Calculated properties

Sb2Ti6Zn [P-62m] by DFT (r2SCAN) => DOS at the Fermi level 0.67 per eV per atom
calcium bromide chloride [P3m1] by r²SCAN+rVV10 shifted to the HSE06 gap => threshold energy for direct absorption of 1 per micrometer 6.47 eV, calculated offset of the absorption onset above the band gap 0.25 eV, threshold energy for direct absorption of 10 per micrometer 6.63 eV, α_direct at λ = 589 nm 0.00 per μm, ideal solar cell efficiency η (thickness L = 0.5 μm, direct absorption) 0.0 %